Simulation summary

M'-type lutetium tantalate, Hf dopant on a Lu site, substituted fraction x = 1/4; r²SCAN; substitutional energy 2.16 eV
full-Heusler MnCo2Ge, Ag dopant on a Ge site, substituted fraction x = 1/8; SevenNet-l3i5 (machine-learned potential); substitutional energy 2.00 eV
monoclinic ordered Mg0.25Cd0.5Hg0.25S [Pm], Ag dopant on a Mg site, substituted fraction x = 1/4; r2SCAN+rVV10; substitutional energy 4.07 eV
tetragonal Y4Ag3Zn [P4/mmm], Ga dopant on a Zn site, substituted fraction x = 1/4; HSE06; substitutional energy -0.61 eV
tetragonal Rb2ZrBr6 [I4/m], Ba dopant on a Rb site, substituted fraction x = 1/8; r2SCAN+D3(BJ); substitutional energy -0.86 eV
hexagonal MnWN2 [P6_3/mmc], Mo dopant on a W site, substituted fraction x = 1/8; r²SCAN (remark: doubtful); substitutional energy -0.06 eV
tetragonal Ca2MgRh4As3 [P-4m2], Si dopant on an As site (4-fold site), substituted fraction x = 1/12; rev-vdW-DF2 (remark: doubtful: it includes the strain energy of another functional's geometry); substitutional energy -0.42 eV
tetragonal HfPd9Zn2 [P4/mmm], In dopant on a Pd site (site 2 of 4), substituted fraction x = 1/36; PBEsol; substitutional energy -1.35 eV
CaSc2O4 [Cmcm], Na substituting for Ca, 1 in 6; AM05 (remark: doubtful: it includes the strain energy of another functional's geometry); substitutional energy 4.62 eV
tetragonal BaAu2Ga2 [P4/nmm], In dopant on a Ga site (4-fold site), substituted fraction x = 1/16; optB88-vdW (remark: doubtful: it includes the strain energy of another functional's geometry); substitutional energy 0.18 eV
CrTi3C2N2 [P4mm], B substituting for C (next to 1 Cr and 5 Ti), 1 in 8; MACE-MPA-0 (machine-learned potential); substitutional energy 0.98 eV
CaF2-type nickel disilicide, Be dopant on a Ni site, substituted fraction x = 1/8; LDA (remark: doubtful: it includes the strain energy of another functional's geometry); substitutional energy 2.17 eV
orthorhombic Y2Pt4NiGa3 [C222], Al dopant on a Ga site (8-fold site), substituted fraction x = 1/9; r2SCAN+SOC (remark: doubtful: it includes the strain energy of another functional's geometry); substitutional energy -0.41 eV
triclinic Y6As2PTe3 [P-1], Cl dopant on a Te site (site 2 of 2), substituted fraction x = 1/9; r²SCAN; substitutional energy 0.04 eV
orthorhombic NbPdSi [Pnma], Co dopant on a Pd site, substituted fraction x = 1/8; PBEsol; substitutional energy 0.06 eV
rhombohedral Ga2Al5P7 [R3m], Se dopant on a P site (site 5 of 7), substituted fraction x = 1/21; HSE06 (remark: doubtful: it includes the strain energy of another functional's geometry); substitutional energy 0.84 eV
cubic K2ScRuO6 [Fm-3m], Rb dopant on a K site, substituted fraction x = 1/8; r²SCAN; substitutional energy 0.34 eV
triclinic In7As6Sb [P1], S dopant on an As site (site 5 of 6), substituted fraction x = 1/12; r²SCAN (remark: doubtful); substitutional energy 0.01 eV
Cu2Al2STe3 [C2], Cl substituting for S, 1 in 4; LDA (remark: doubtful: it includes the strain energy of another functional's geometry); substitutional energy 1.84 eV
monoclinic In5Al2Sb7 [Cm], Sn dopant on an In site (site 1 of 5), substituted fraction x = 1/15; HSE06 (remark: doubtful: it includes the strain energy of another functional's geometry); substitutional energy 1.17 eV
orthorhombic MgTe (magnesium telluride) [Imm2], As dopant on a Te site, (110)-oriented, in-plane biaxial strain of +0.5%, 1 of 16 sites doped; PBEsol; substitutional energy 2.07 eV
monoclinic W5Mo7 [P2/m], vanadium dopant on a Mo site (site 4 of 4), substituted fraction x = 1/14; HSE06; substitutional energy -0.58 eV
Zr2InN [P63/mmc], Al substituting for In, 1 in 8; HSE06; substitutional energy 0.06 eV
tetragonal TiPd2 [I4/mmm], Ge dopant on a Pd site, substituted fraction x = 1/18; PBEsol; substitutional energy -0.78 eV